First-principles data

CuF6V (R-3); DFT (r2SCAN); formation energy -2.62 eV per atom
SrPdAgAsSb (P4/nmm); MACE-MPA-0 (machine-learned potential); formation energy -0.58 eV per atom
chalcopyrite BeCN2 (I-42d); DFT (PBEsol); formation energy -0.57 eV per atom
BrCsI (C2/m), C2/m ordering, 100% unlike pairs; MS-B86bl (remark: doubtful: it includes the strain energy of another functional's geometry); formation energy -1.23 eV per atom
Co3Ta2V (P63/mmc); MACE-MPA-0 (machine-learned potential); formation energy -0.29 eV per atom
AsBeK4P (R3m); PET-OMat-S (machine-learned potential); formation energy -0.40 eV per atom
CrHf6Sn2 (P-62m); DFT (PBEsol); formation energy -0.28 eV per atom
ZnBi2S4 (P-3m1); PBEsol+D3(BJ) (remark: doubtful: it includes the strain energy of another functional's geometry); formation energy -0.37 eV per atom
Ta4P5 (I4/m); r²SCAN+rVV10 (remark: doubtful: it includes the strain energy of another functional's geometry); formation energy -0.59 eV per atom
ordered CuS0.5Te0.5 (I-42d); hybrid DFT (HSE06); formation energy -0.08 eV per atom
Mo3Se2Te6Ti (P3m1); LAK (remark: doubtful: it includes the strain energy of another functional's geometry); formation energy -0.41 eV per atom
Pt2Si (Fm-3m); vdW-DF3-opt1; formation energy -0.67 eV per atom; vs expt.: Pt2Si (I4/mmm): formation enthalpy = -213 kJ/mol (298 K)
Ag2Si2U (I4/mmm); DFT (PBEsol); formation energy -0.08 eV per atom
HfNTi (P4/nmm); DFT (r2SCAN); formation energy -1.34 eV per atom
CSc6 (P-31m); hybrid DFT (HSE06); formation energy -0.20 eV per atom
PS5W (C2/c); hybrid DFT (HSE06); formation energy -0.18 eV per atom